crystal; symmetry; system; theory; remark; surface energy [J/m2]; lab value
TlSe-type TlS(101); -; 10.2 Å film; SCAN; doubtful: it includes the strain energy of another functional's geometry; 0.31; -
hexagonal FrZnBi(11-20); P-6m2, #187; 4.7 Å film; HSE06; doubtful: it includes the strain energy of another functional's geometry; 0.21; -
orthorhombic CsFe2Se3(110); Cmcm, #63; 14.8 Å film; HSE06; doubtful: it includes the strain energy of another functional's geometry; 0.02; -
rhombohedral BaCaIrGa(11-20); R3m, #160; 8.6 Å film; PET-OMat-S (machine-learned potential); -; 0.48; -
tetragonal Rh2PtIn(100); I4/mmm, #139; 6.0 Å film; HSE06; doubtful: it includes the strain energy of another functional's geometry; 1.76; -
tetragonal Ni6SnSe2(100); I4mm, #107; 7.3 Å film; SevenNet-0 (machine-learned potential); -; 0.85; -
cubic CdO(111); Pm-3n, #223; 7.2 Å film; PBEsol; -; 0.58; CdO (Fm-3m): mean surface energy 0.5 J/m² (rough surface enthalpy from heat of dissolution of powder, heat of solution calorimetry)
monoclinic RuCoNi(100); C2/m, #12; 10.5 Å film; r2SCAN; -; 2.46; -
trigonal RhPd(11-20); P3m1, #156; 9.5 Å film; r2SCAN; -; 2.12; -
tetragonal Rb2CdF2Cl2(100); I4/mmm, #139; 4.6 Å film; PET-MAD-S 1.6 (machine-learned potential); -; 0.31; -
SrPtH4; Immm; (001) surface, 10.5 Å film; PBEsol; -; 0.27; -
monoclinic NiCo2Se4(001); C2/m, #12; 5.3 Å film; r2SCAN; -; 0.83; -
wolframite-type GaTaO4(001); P2/c, #13; 5.0 Å film; PBEsol; -; 1.31; -
tetragonal ordered CdS0.8Se0.2(100); I-4, #82; 9.3 Å film; PBEsol; -; 0.76; -
trigonal W2C(11-20); P-31m, #162; 7.8 Å film; r2SCAN+SOC; doubtful: it includes the strain energy of another functional's geometry; 3.40; -
orthorhombic Sc2ZrN3(001); Immm, #71; 9.5 Å film; SevenNet-l3i5 (machine-learned potential); -; 1.94; -
hexagonal LaPdSn(10-10); P-62m, #189; 13.1 Å film; HSE06; doubtful: it includes the strain energy of another functional's geometry; 1.11; -
Cr2Pd2C; R-3m; (10-11) surface, 4.8 Å film; PBEsol; -; 2.19; -
tetragonal Hg2ZnSTe2(100); I-4m2, #119; 8.7 Å film; mBEEF; doubtful: it includes the strain energy of another functional's geometry; 0.16; -
tetragonal Au4In2SnSb(100); I4/mmm, #139; 14.0 Å film; HISS; doubtful: it includes the strain energy of another functional's geometry; 0.46; -
monoclinic La2MnNiO6(010); -; 10.8 Å film; HSEsol; doubtful: it includes the strain energy of another functional's geometry; 1.45; -
beta-MoB(100); Cmcm, #63; 7.8 Å film; r2SCAN+SOC; doubtful: it includes the strain energy of another functional's geometry; 3.89; -
trirutile-type NiTa2O6(001); -; 13.5 Å film; PBEsol; -; 2.48; -
tetragonal Hf2VPt(110); P4/mmm, #123; 4.6 Å film; BLYP; doubtful: it includes the strain energy of another functional's geometry; 1.43; -
tetragonal Y2ScAu2(100); P4/mbm, #127; 11.9 Å film; PET-OMAD-S (machine-learned potential); -; 1.29; -
Ca2CuF8; C2/m; (100) surface, 4.4 Å film; GAM; doubtful: it includes the strain energy of another functional's geometry; 0.55; -
YAgAl; P-62m; (10-10) surface, 6.2 Å film; HSE06; doubtful: it includes the strain energy of another functional's geometry; 1.35; -
baddeleyite-type TaNO(100); -; 4.9 Å film; r2SCAN; -; 1.34; -
rhombohedral YNi2CuGa4(10-10); R-3m, #166; 5.8 Å film; r2SCAN; doubtful: the cells may differ in a second way, such as a distortion that only some of them made, so their differences needn't come from the stated change; 1.48; -
tetragonal In4SbTe3(100); I4/mmm, #139; 9.2 Å film; r2SCAN+SOC; doubtful: it includes the strain energy of another functional's geometry; 0.27; -
tetragonal MgRh2Ni(100); I-4m2, #119; 5.6 Å film; vdW-DF; doubtful: it includes the strain energy of another functional's geometry; 1.74; -
tetragonal Zr2BiO2(101); I4/mmm, #139; 3.5 Å film; r2SCAN; -; 1.25; -